Calculated properties

Q: What does transition-state theory on r2SCAN+rVV10 give for the reaction N-H* + Mo(PhEt)2 → N-Mo(PhEt)(PhEt·H)* (Mo(PhEt)2 = bis(ethylbenzene)molybdenum) on a-Si₂N₂O (NH₂: 1.7 nm⁻², OH: 3.4 nm⁻², NH: 3.4 nm⁻²) (A = 1.18 nm², P = 10 Pa) (remark: this method missed its lab check on sticking probabilities; a lower path may exist; crowded by its periodic images; its edge-sharing tetrahedra may be unusually reactive; one patch of a glass that a learned potential made; the slab has a lower form; with estimated vibrations)?
A: The log10 of the first-order pre-exponential factor for reaction of the adsorbed species in s⁻¹ at 250 °C is 12.0 and the base-10 logarithm of the unimolecular rate constant from the adsorbed state in s⁻¹ at 250 °C is -9.1.

Q: What does transition-state theory on r2SCAN+rVV10 give for the reaction Hf(NMe2)4 → Hf(NMe2)3* + NMe2* (Hf(NMe2)4 = tetrakis(dimethylamido)hafnium) at a full inhibitor layer of 1,2-ethanedithiol (bound by ethanedithiol → C2H5S2* + ½ H2; 3.2 per nm²), less one molecule per cell, on bare Ru(0001) (1.57 nm² cell, gas at 10 Pa) (remark: not checked against measurements; an unconfirmed saddle; the inhibitors move aside, over an unknown barrier; with estimated vibrations)?
A: The log10 of the first-order pre-exponential factor for reaction of the adsorbed species in s⁻¹ at 250 °C is 8.6 and the base-10 logarithm of the unimolecular rate constant from the adsorbed state in s⁻¹ at 250 °C is 0.0.

Task: estimate the transition-state theory on r2SCAN+rVV10 result for the reaction aniline → NHPh* + H* (by N-H scission, on the surface's metal atoms) on uncovered cubic TaN(100) in a distorted form (A = 1.54 nm², P = 10 Pa) (remark: this method missed its lab check on sticking probabilities; a structure isn't fully relaxed; the ideal slab's distortion is peculiar to this cell; with estimated vibrations).
Answer: log10 of the first-order pre-exponential factor for reaction of the adsorbed species in s⁻¹ at 250 °C 14.2 and base-10 logarithm of the unimolecular rate constant from the adsorbed state in s⁻¹ at 250 °C 0.0

Task: estimate the transition-state theory on r2SCAN+rVV10 result for the reaction [C6H13S]* + Ru(tmm)(CO)3 → [C6H13S]Ru(tmm)(CO)2* + CO (Ru(tmm)(CO)3 = tricarbonyl(trimethylenemethane)ruthenium) at a full inhibitor layer of hexanethiol (bound by HexSH → C6H13S* + ½ H2; 6.1 per nm²) on clean Cu(111) (A = 1.48 nm², P = 10 Pa) (remark: not checked against measurements; a structure isn't fully relaxed; from a constrained structure, not a true saddle; its electronic state is in doubt; with estimated vibrations).
Answer: log10 of the first-order pre-exponential factor for reaction of the adsorbed species in s⁻¹ at 250 °C 12.6 and base-10 logarithm of the unimolecular rate constant from the adsorbed state in s⁻¹ at 250 °C -76.7

Task: estimate the transition-state theory on r2SCAN+rVV10 result for the reaction [C5H4N]* + Hf(NMe2)4 → NMe2* + [C5H4N]Hf(NMe2)3* (Hf(NMe2)4 = tetrakis(dimethylamido)hafnium) at a full inhibitor layer of pyridine (bound by pyridine → C5H4N* + ½ H2; 4.2 per nm²) on clean Pt(111) (A = 1.67 nm², P = 10 Pa) (remark: not checked against measurements; from a constrained structure, not a true saddle; with estimated vibrations).
Answer: log10 of the first-order pre-exponential factor for reaction of the adsorbed species in s⁻¹ at 250 °C 7.9 and base-10 logarithm of the unimolecular rate constant from the adsorbed state in s⁻¹ at 250 °C -22.1

Task: estimate the transition-state theory on r2SCAN+rVV10 result for the reaction Ru(cymene)(chd) → Ru(chd)* + cymene* (Ru(cymene)(chd) = (1,3-cyclohexadiene)(p-cymene)ruthenium) at a full inhibitor layer of bis(dimethylamino)dimethylsilane (bound by SiMe2(NMe2)2 → SiC4H12N* + C2H6N*; 1.1 per nm²), less one molecule per cell, on clean (100) surface of TiN (A = 1.78 nm², P = 10 Pa) (remark: not checked against measurements; from a constrained structure, not a true saddle; with estimated vibrations).
Answer: log10 of the first-order pre-exponential factor for reaction of the adsorbed species in s⁻¹ at 250 °C 12.6 and base-10 logarithm of the unimolecular rate constant from the adsorbed state in s⁻¹ at 250 °C -9.3

Q: What does transition-state theory on r2SCAN+rVV10 give for the reaction MoO2Cl2 → MoO2Cl* + Cl* at a full inhibitor layer of octylphosphonic acid (bound by OctPO3H2 → PC8H18O3* + ½ H2; 5.9 per nm²) on clean Mo(110) (A = 1.54 nm², P = 10 Pa) (remark: not checked against measurements; from a constrained structure, not a true saddle; its electronic state is in doubt; the inhibitors move aside, over an unknown barrier; the top may be a constrained point on the way into the layer; with estimated vibrations)?
A: The log10 of the first-order pre-exponential factor for reaction of the adsorbed species in s⁻¹ at 400 °C is 11.8 and the base-10 logarithm of the unimolecular rate constant from the adsorbed state in s⁻¹ at 400 °C is -35.9.

Q: What does transition-state theory on r2SCAN+rVV10 give for the reaction Ru(tmm)(CO)3 → C7H5O3Ru* + H* (by C-H scission; Ru(tmm)(CO)3 = tricarbonyl(trimethylenemethane)ruthenium) at a full inhibitor layer of ethanol (bound by EtOH → C2H5O* + ½ H2; 5.4 per nm²), less one molecule per cell, on clean Co(0001) (A = 1.47 nm², P = 10 Pa) (remark: not checked against measurements; from a constrained structure, not a true saddle; the inhibitors move aside, over an unknown barrier; the reference layer relaxed to a lower form; the top may be a constrained point on the way into the layer; with estimated vibrations)?
A: The log10 of the first-order pre-exponential factor for reaction of the adsorbed species in s⁻¹ at 250 °C is 12.8, the base-10 logarithm of the unimolecular rate constant from the adsorbed state in s⁻¹ at 250 °C is 4.3, the decadic logarithm of the reverse reaction rate constant, k in s⁻¹, at 250 °C is 10.6 and the decadic logarithm of the reaction probability per incident molecule at 250 °C is -9.3.